VRuCo2 [P4/mmm]; PBEsol (remark: without LO-TO splitting); top optical phonon: 246 cm⁻¹
Pb4MgS2Se3 [R-3m]; r²SCAN+SOC; calculated smallest direct gap: 0.298 eV
rhombohedral Cd3HgSe3Te [R3m, rhombohedral]; PBEsol (remark: doubtful: the gap is so narrow that the bands may be crossed or inverted); calculated band gap: 0.03 eV
S [C2/m]; QSGW; calculated band gap: 1.95 eV [lab value: S (Fddd): band gap 2.65 eV (298 K)]
In5Ga3P4As4 [Cm], +0.5% biaxial strain in the (010) plane; HSE06; calculated band gap: 0.97 eV
tetragonal InNiPd2 [P4/mmm, tetragonal]; r²SCAN+SOC; net moment: 0.17 μB per atom
cubic GaNb15 [Pm-3m, cubic]; OFR2 (remark: doubtful: it includes the strain energy of another functional's geometry); energy of formation: -0.04 eV per atom
monoclinic Ge2Ru5Si3 [P2/m, monoclinic]; r²SCAN+rVV10 (remark: doubtful: it includes the strain energy of another functional's geometry); energy of formation: -0.49 eV per atom